With PET-OMAD-S (machine-learned potential), we obtain for COZr2 in R3m a lowest ω_opt(Γ) (< 0 if imaginary) of 163.7 cm⁻¹.
Calculations on In2S2SnTe2 in R3m with r²SCAN+rVV10 (remark: without LO-TO splitting) yield a maximum zone-center phonon frequency (no LO-TO splitting) of 225 cm⁻¹.
Calculations on Cs2TlInCl4 in P2/m (on the lattice of Cs2TlInBr4) with HSE06 yield a calculated Eg^dir of 4.164 eV.
Calculations on K5PS in P4/mmm with SOGGA (remark: doubtful) yield a ⟨ε∞⟩ of 5.270 and an orientationally averaged refractive index in the long-wavelength limit of 2.296.
With r²SCAN+D3(BJ), we obtain for Sn4S7Se in Cm a heat of formation of -0.57 eV/atom.
Calculations on Sn5Ge2Si3 in Imm2 (-2.4% biaxial strain in the (100) plane, other dimensions held) with SCAN yield a calculated band gap of 0.00 eV.
With optB88-vdW, we obtain for CoIrMnSn in Pmmm a DOS near EF (about ±0.2 eV) of 0.695 states/eV per atom, a mean carrier speed at the Fermi energy of 2.331 10⁵ m/s, a spin polarisation of the electronic states near the Fermi level of 10.21 % and a maximum spin magnetic moment on a single atom of 3.350 μB.
With LDA, we obtain for ordered Mg0.25Zn0.75S in P-43m a lowest ω_opt(Γ) (< 0 if imaginary) of 90.11 cm⁻¹, a ⟨ε∞⟩ of 5.640, an orientationally averaged refractive index in the long-wavelength limit of 2.375 and an optical birefringence (extraordinary minus ordinary) of 0.000.
Calculations on B4NiTi in Cmmm with WC (remark: doubtful: it includes the strain energy of another functional's geometry) yield a heat of formation of -0.48 eV/atom.
Calculations on ordered Cd0.75Hg0.25Se in Pm-3m with r2SCAN yield a cell volume per atom of 23.2 A^3/atom.
With r2SCAN, we obtain for Sn4SSeTe2 in R3m (+1.2% biaxial strain in the (11-20) plane) a length of lattice vector a of 4.365 Å, a lattice parameter c of 44.06 Å, a calculated density of 5.817 g/cc, an average distance from each atom to its closest neighbor of 2.934 Å, a shortest bond length from Se to its first coordination sphere of 2.876 Å and a longest Se bond length in the first coordination shell of 3.280 Å.
Calculations on Ti2PdAg in Fm-3m (on the lattice of Sc2PdAg) with PBEsol+SOC yield a calculated band gap of 0.00 eV.
With MS-B86bl, we obtain for Cr3Rb3S4Se2 in P1 (remark: doubtful) a hole effective mass mh* harmonically averaged over directions of 4.012 m₀.
With mBEEF, we obtain for CaTa2O6 in P4/mmm a heat of formation of -3.20 eV/atom.
With LDA, we obtain for Cu4PtTa in F-43m a cell volume per atom of 12.3 A^3/atom.
Calculations on ordered Sr0.75Ca0.25O in Cmmm with PBEsol (remark: without LO-TO splitting) yield a maximum zone-center phonon frequency (no LO-TO splitting) of 454 cm⁻¹.